Simulation summary

Q: What does r2SCAN+rVV10 give for rhombohedral DySbTe3 [R3m]?
A: The average volume per atom is 33.2 A^3/atom.